Computed values

According to r2SCAN with a full core hole, a random O atom in amorphous indium zinc oxide with an atomic In:Zn ratio of 1:1 (defect-free) (remark: such values missed their lab check; a learned potential made the glass) has a scatter (1σ) of the centroid of the O K-edge absorption (over 56 sites) of 0.25 eV, a centroid of the O K-edge absorption (over 528 to 548 eV, with 1 eV broadening, calibrated to ZnO's measured peak, mean over the 3 sites where it's bonded to 2 In and 1 Zn) of 538.33 eV, a centroid of the O K-edge absorption (over 528 to 548 eV, with 1 eV broadening, calibrated to ZnO's measured peak, mean over the 20 sites where it's bonded to 2 In and 2 Zn) of 538.40 eV, a centroid of the O K-edge absorption (over 528 to 548 eV, with 1 eV broadening, calibrated to ZnO's measured peak, mean over the 13 sites where it's bonded to 3 In and 1 Zn) of 538.24 eV, a centroid of the O K-edge absorption (over 528 to 548 eV, with 1 eV broadening, calibrated to ZnO's measured peak, mean over the 6 sites where it's bonded to 4 In) of 538.06 eV and a centroid of the O K-edge absorption (over 528 to 548 eV, with 1 eV broadening, calibrated to ZnO's measured peak, mean over the 8 sites where it's bonded to 1 In and 3 Zn) of 538.40 eV. According to r2SCAN with half a core hole, a hydroxyl's O at interstitial H (charge +1) in amorphous indium gallium zinc oxide with an atomic ratio of In:Ga:Zn = 3:2:1 (remark: such values missed their lab check; a learned potential made the glass; some sites include a lasting rearrangement of the glass) has a scatter (1σ) of the centroid of the O K-edge absorption (over 32 sites) of 0.25 eV, a centroid of the O K-edge absorption (over 528 to 548 eV, with 1 eV broadening, calibrated to ZnO's measured peak, mean over the 3 sites where it's bonded to 1 Ga and 1 Zn) of 540.07 eV, a centroid of the O K-edge absorption (over 528 to 548 eV, with 1 eV broadening, calibrated to ZnO's measured peak, mean over the 4 sites where it's bonded to 2 In) of 539.90 eV, a centroid of the O K-edge absorption (over 528 to 548 eV, with 1 eV broadening, calibrated to ZnO's measured peak, mean over the 8 sites where it's bonded to 2 In and 1 Ga) of 540.12 eV, a centroid of the O K-edge absorption (over 528 to 548 eV, with 1 eV broadening, calibrated to ZnO's measured peak, mean over the 4 sites where it's bonded to 2 In and 1 Zn) of 539.95 eV and a centroid of the O K-edge absorption (over 528 to 548 eV, with 1 eV broadening, calibrated to ZnO's measured peak, mean over the 5 sites where it's bonded to 1 In and 1 Ga) of 540.19 eV. According to r2SCAN with a full core hole, a random O atom in amorphous gallium zinc oxide with an atomic Ga:Zn ratio of 1:2 (defect-free) (remark: such values missed their lab check; a learned potential made the glass) has a scatter (1σ) of the centroid of the O K-edge absorption (over 56 sites) of 0.18 eV, a centroid of the O K-edge absorption (over 528 to 548 eV, with 1 eV broadening, calibrated to ZnO's measured peak, mean over the 12 sites where it's bonded to 2 Ga and 1 Zn) of 538.74 eV, a centroid of the O K-edge absorption (over 528 to 548 eV, with 1 eV broadening, calibrated to ZnO's measured peak, mean over the 5 sites where it's bonded to 2 Ga and 2 Zn) of 538.69 eV, a centroid of the O K-edge absorption (over 528 to 548 eV, with 1 eV broadening, calibrated to ZnO's measured peak, mean over the 11 sites where it's bonded to 1 Ga and 2 Zn) of 538.65 eV, a centroid of the O K-edge absorption (over 528 to 548 eV, with 1 eV broadening, calibrated to ZnO's measured peak, mean over the 18 sites where it's bonded to 1 Ga and 3 Zn) of 538.67 eV and a centroid of the O K-edge absorption (over 528 to 548 eV, with 1 eV broadening, calibrated to ZnO's measured peak, mean over the 6 sites where it's bonded to 4 Zn) of 538.62 eV. At the r2SCAN with half a core hole level, the O atom (of those within 4 Å) whose 1s level changes most at an O vacancy (charge 0) in amorphous indium gallium oxide with an atomic In:Ga ratio of 2:1 (remark: such values missed their lab check; a learned potential made the glass; some sites may ionize in a larger cell; some sites aren't minima in HSE06; some sites include a lasting rearrangement of the glass) shows a scatter (1σ) of the centroid of the O K-edge absorption (over 29 sites) of 0.39 eV, a centroid of the O K-edge absorption (over 528 to 548 eV, with 1 eV broadening, calibrated to ZnO's measured peak, mean over the 4 sites where it's bonded to 2 In and 1 Ga) of 538.61 eV, a centroid of the O K-edge absorption (over 528 to 548 eV, with 1 eV broadening, calibrated to ZnO's measured peak, mean over the 6 sites where it's bonded to 2 In and 2 Ga) of 538.80 eV, a centroid of the O K-edge absorption (over 528 to 548 eV, with 1 eV broadening, calibrated to ZnO's measured peak, mean over the 8 sites where it's bonded to 3 In and 1 Ga) of 538.42 eV, a centroid of the O K-edge absorption (over 528 to 548 eV, with 1 eV broadening, calibrated to ZnO's measured peak, mean over the 3 sites where it's bonded to 4 In) of 537.86 eV and a centroid of the O K-edge absorption (over 528 to 548 eV, with 1 eV broadening, calibrated to ZnO's measured peak, mean over the 5 sites where it's bonded to 1 In and 2 Ga) of 538.96 eV.